Simulation summary

At the GGA-PBEsol level, monoclinic GeSi$_2$O$_6$ (space group C2, #5) shows a theoretical band gap of 4.51 eV. At the r2SCAN+D3(BJ) level, Pb3C2Ge (space group P63mc) shows a theoretical band gap of 0.00 eV. At the GW (G0W0 from PBE) level, hexagonal ordered AlSe$_{0.5}$S$_{0.5}$ (space group P$\bar{6}$m2, #187) (-2.4% equibiaxial strain in (0001)) shows a theoretical band gap of 2.33 eV. At the HSE level, tetragonal ordered CdTe$_{0.5}$Se$_{0.5}$ (space group P$\bar{4}$m2, #115) (-4.5% equibiaxial strain in (001)) shows a theoretical band gap of 1.15 eV.